DFT results

N vacancy near the interface of SiO2 on Si3N4 (model 2), z = 4.9 Å into a-Si₃N₄ (z = 0 at interface 2), bonding neighbors: 3 Si by DFT (r2SCAN) (remark: one site in one model; the glass itself may hold the carrier; not converged with the cell's size; the same calculation in HSE06 missed its lab check) → -1/-3 CTL referenced to the VBM of amorphous Si₃N₄ 2.98 eV